DFT results

Li4H16AsP3C4O12 (space group P1); rVV10 (remark: doubtful: the cell isn't fully relaxed); hole mass (harmonic mean over directions) 6.667 m_e; energy of mixing from LiH4PCO3 and LiH4AsCO3 in the P21/c structure 0.658 meV/atom
CsRbAuP (space group Ama2, no. 40); WC+SOC; hole mass (harmonic mean over directions) 1.341 m_e
Hf5ZrS2Se10 (space group P1, no. 1); r²SCAN+D3(BJ); hole mass (harmonic mean over directions) 0.598 m_e; energy of mixing from Zr3SSe5 and Hf3SSe5 in the P31m structure 0.327 meV/atom
MgSb2F8 (space group C2/m, no. 12), two-dimensional (2D) nanosheet, 1L; r²SCAN+D3(BJ); hole mass (harmonic mean over directions) 4.415 m_e
Ge4Se7O (space group P1); r2SCAN; hole mass (harmonic mean over directions) 0.612 m_e; energy of mixing from GeO2 and GeSe2 in the P41212 structure 42.42 meV/atom
MgSnSi2O6 (space group R3), sheet, 3 layers; LDA (remark: doubtful); hole mass (harmonic mean over directions) 9.335 m_e
AlIn5Ga2Te2Se6 (space group Pm, no. 6); r²SCAN+D3(BJ); hole mass (harmonic mean over directions) 0.270 m_e
Cu2ZnCl4 (space group I-42m, no. 121); PBEsol; hole mass (harmonic mean over directions) 1.529 m_e; shear modulus (Hill average) 10.10 GPa; Young's modulus (Hill average) 26.61 GPa; elastic constant C11 30.92 GPa; elastic constant C12 18.54 GPa
In3Bi3Te2Se4 (space group P1, no. 1); GAM; hole mass (harmonic mean over directions) 0.482 m_e; shear modulus (Hill average) 4.42 GPa; Young's modulus (Hill average) 12.04 GPa; highest zone-centre vibration of the computed cell 136.8 cm⁻¹; Poisson's ratio (Hill average) 0.363; longitudinal speed of sound in a polycrystal 1.889 km/s
MgNbOsGa (space group F-43m); r2SCAN; hole mass (harmonic mean over directions) 0.451 m_e
Zn2BiSbN4 (space group Pmn21, no. 31); PBEsol (remark: doubtful); hole mass (harmonic mean over directions) 0.969 m_e
Al2SnBr6 (space group R3, no. 146); r²SCAN+D3(BJ); hole mass (harmonic mean over directions) 1.108 m_e
MgGa2SeSTe2 (space group P1, no. 1); r2SCAN; hole mass (harmonic mean over directions) 0.803 m_e; shear modulus (Hill average) 18.85 GPa; Young's modulus (Hill average) 47.88 GPa; energy of mixing from MgGa2Se2Te2 and MgGa2S2Te2 in the P1 structure 0.971 meV/atom; Poisson's ratio (Hill average) 0.270; longitudinal speed of sound in a polycrystal 3.662 km/s
Rb2InBiI6 (space group Fm-3m, no. 225); r2SCAN; hole mass (harmonic mean over directions) 0.042 m_e
Ga5SbAs2Se3 (space group Pmm2); mTASK; hole mass (harmonic mean over directions) 0.213 m_e
In3Ga3SeTe5 (space group Cm, no. 8); mBEEF; hole mass (harmonic mean over directions) 0.436 m_e
BiSbTe3 (space group Pmn21), sheet, 1 layer; TM; hole mass (harmonic mean over directions) 0.611 m_e
CuAg3Cd2Si2S4Te4 (space group C2, no. 5); r2SCAN; hole mass (harmonic mean over directions) 0.517 m_e; energy of mixing from Cu2CdSiS2Te2 and Ag2CdSiS2Te2 in the Fmm2 structure 3.767 meV/atom
MgI2 (space group P3m1, no. 156), two-dimensional (2D) nanosheet, 1L; GAM; hole mass (harmonic mean over directions) 0.625 m_e
Al3B5N5P3 (space group Cm, no. 8); rVV10; hole mass (harmonic mean over directions) 0.510 m_e
Al6B2N2AsP5 (space group P1, no. 1); r2SCAN; hole mass (harmonic mean over directions) 0.351 m_e; energy of mixing from Al3BNP3 and Al3BNAs3 in the Cm structure -20.05 meV/atom
HfPt2S6 (space group R-3, no. 148), two-dimensional (2D) nanosheet, number of layers: 2; r²SCAN+D3(BJ)-ATM; hole mass (harmonic mean over directions) 1.044 m_e
GaGeO3 (space group P-31m); PBEsol; hole mass (harmonic mean over directions) 0.822 m_e
Mg2CdZn2S5 (space group I-4m2, no. 119); AM05; hole mass (harmonic mean over directions) 0.525 m_e
Sb4SiS8 (space group F-43m); MS2; hole mass (harmonic mean over directions) 0.674 m_e; median energy of the optical transitions 4.006 eV
CaMnCl6 (space group C2, no. 5); LDA; hole mass (harmonic mean over directions) 2.586 m_e; largest spin moment on one atom 3.083 μB
Na4Cd4As3P (space group P-43m, no. 215); mTASK; hole mass (harmonic mean over directions) 0.160 m_e
CdAt2 (space group Fdd2); r2SCAN; hole mass (harmonic mean over directions) 0.547 m_e
Ag2SiSTe2 (space group Cmc21); r²SCAN+D3(BJ); hole mass (harmonic mean over directions) 0.691 m_e; median energy of the optical transitions 4.022 eV
BaHfS3 (space group Cmcm); MVS (remark: doubtful); hole mass (harmonic mean over directions) 0.558 m_e
KLuO2 (space group P63/mmc, no. 194); PBEsol; hole mass (harmonic mean over directions) 1.210 m_e; shear modulus (Hill average) 56.56 GPa; Young's modulus (Hill average) 141.0 GPa; elastic constant C11 212.8 GPa; elastic constant C12 56.86 GPa
In5P4Sb (space group Imm2, no. 44); mTASK; hole mass (harmonic mean over directions) 0.298 m_e